Compound	Space group	Case	Method	Remark	Result
intermetallic Cu$_2$Ag	P4/nmm	constrained to the Cu$_2$Sn lattice	r2SCAN+SOC	-	density of electronic states g(E) within roughly 0.2 eV on either side of the Fermi level 0.272 states/eV per atom
intermetallic Zr$_7$Au	P4/mmm	constrained to the Nb$_7$Au lattice	DFT (PBEsol)	-	theoretical VBM–CBM gap 0.00 eV
In$_2$Se (indium selenide)	Cmcm	-	DFT (PBEsol)	-	mean atomic volume 25.9 Å³/atom
AsB$_3$O$_6$	C2	-	HSE06+BSE	-	ground-state direct-exciton binding energy 1.014 eV; lowest bright exciton energy 5.501 eV; 589 nm refractive index with excitonic contributions included 1.897
IrSnTe (iridium tin telluride)	P2$_1$/c	-	r2SCAN meta-GGA	without LO-TO splitting	highest phonon wavenumber at q = 0 (without LO–TO splitting) 222 cm⁻¹
CaScSe2	R-3m	-	SevenNet-l3i5 (machine-learned potential)	-	elastic constant C$_{44}$ 40.99 GPa; Hill-averaged Poisson ratio 0.299; polycrystalline P-wave velocity 4.898 km/s; S-wave velocity of the polycrystalline material 2.624 km/s; Debye temperature from elastic wave velocities 306.9 K
AgIn$_3$Sb$_2$Te$_2$	P$\bar{4}$m2	(001) in-plane biaxial strain of +3%, no out-of-plane cell relaxation	DFT (PBEsol)	-	energy relative to the unstrained structure 16.72 meV atom⁻¹; average in-plane stress (tensile positive) 2.457 GPa
Li2GeSe3	Imm2	-	BLYP	without LO-TO splitting	highest phonon wavenumber at q = 0 (without LO–TO splitting) 326 cm⁻¹